r²SCAN gives a (1 1 0)-oriented MgRh₃In₂ surface in P4/mmm (thickness t = 6.7 Å) a mean nearest-neighbor separation of 2.687 Å, a slab thickness between the outermost nuclei of 4.750 Å and a shortest interatomic distance d_min of 2.632 Å.

r²SCAN+rVV10 gives Ca₂MnBiO₆ in C2/m (remark: not the ground state) an E_form of -2.30 eV per atom.

r²SCAN+D3(BJ)-ATM predicts that a (1 1 0)-oriented YScN₂ surface in I4₁/amd (thickness t = 16.6 Å) has a surface energy γ of 2.55 J m-2.

WC gives CuAuB₂S₄ in P1 (remark: doubtful: it includes the strain energy of another functional's geometry) an E_form of -0.22 eV per atom.

GGA-PBEsol predicts that the point defect Vac_{Au}× in BaAu₂In in R3̄m (32-atom cell, chemical potentials of the pure elements) has a defect formation energy of 0.70 eV.

GGA-PBEsol predicts that SrAuSbTe₃ in P2₁/m has a theoretical min. direct gap of 0.462 eV.

GGA-PBEsol predicts that the point defect Vac_{W}× (site 1 of 2) in W₂Rh₃Co₃ in P6̄m2 (periodic cell with 24 atoms) has a density of electronic states g(E) within roughly 0.4 eV on either side of the Fermi level of 1.084 states/eV per atom, a spin polarization near the Fermi level of -1.92 %, a net μ_spin per cell of 1.501 μB and a maximum site-projected spin moment of 0.184 μB.

MACE-MPA-0+D3(BJ) (machine-learned potential) gives CaMgP2Se6 in R3 a cell volume per atom of 24.6 Å3/atom.